Computed values

KTlTiF6 (No. 156) | LAK (remark: doubtful) | effective mass of electrons: 8.41 m0
Hf3Si3N8 (No. 44) | DFT-PBEsol | effective mass of electrons: 0.48 m0
HfTiCl8 (No. 3) | PBE+D3(BJ) (remark: doubtful) | effective mass of electrons: 4.78 m0
KRbSn2O3 (R-3m) | DFT-PBEsol | effective mass of electrons: 0.27 m0
HfGe2SiO8 (No. 6) | DFT-r2SCAN | effective mass of electrons: 0.46 m0
Ga2AlBAs4 (No. 6) | DFT-PBE | effective mass of electrons: 0.20 m0
Cs2CdClF3 (No. 71) | DFT (LDA) | effective mass of electrons: 0.50 m0
ScGa2AlN4 (P2/m) | DFT-PBEsol | effective mass of electrons: 0.29 m0
Mo4SSe7 (No. 8) | r2SCAN+D3(BJ) | effective mass of electrons: 0.64 m0
SnSiC2 (No. 156) | DFT-PBE | effective mass of electrons: 0.34 m0
Y2Sc6AlGaN10 (No. 1) | DFT-PBE | effective mass of electrons: 0.27 m0
2H-WSSe (No. 186), two-dimensional crystal, 2 monolayers | r2SCAN+rVV10 | effective mass of electrons: 0.33 m0
Na4MgZnSi2O8 (P1) | mBJ | effective mass of electrons: 0.56 m0
Al2SeS (No. 186), two-dimensional crystal, 3 monolayers | optB88-vdW | effective mass of electrons: 0.50 m0
Sn2SSe (No. 38), two-dimensional crystal, 3 monolayers | r2SCAN+rVV10 | effective mass of electrons: 0.97 m0
Sr2PbBaHF7 (No. 6) | DFT-PBEsol | effective mass of electrons: 0.95 m0